Computed values

## Fe4CoAl2 in R-3m
DFT (r2SCAN) results
formation enthalpy: -0.21 eV/atom

## FeMn3Ge2 in Amm2
r²SCAN+rVV10 results
ρ: 7.39 g/cm3
decomposition energy (negative if stable): 84 meV/atom
E_coh per atom: 4.02 eV/atom
Fermi-level density of states: 0.43 per eV per atom

## WTe3O12 in P-1
hybrid DFT (HSE06) results
computed E_g: 3.60 eV

## Ga2Zn3CdAg2S8 in P1
hybrid DFT (HSE06) results
computed direct gap E_g^dir: 2.71 eV

## VTlS2 in Amm2
DFT (r2SCAN) results
net magnetic moment μ: 0.00 Bohr magnetons per atom

## Al3Mn in I4/mmm
phonons alone in PBEsol, with the spins held in order, at 300 K results
phonon-limited electron MFP at 300 K: 6.9 nm
electron-phonon resistivity ρ_e-ph at T = 300 K: 31.56 μΩ·cm
experiment: Al3Mn (phase not stated): resistivity = 500 μΩ cm

## In5Mg6Sr3 in Immm
DFT (r2SCAN) results
bulk modulus B_0: 37 GPa

## Zn3MgO4 in Cm
DFT (r2SCAN) results
shear modulus: 44 GPa
Young's modulus E: 120 GPa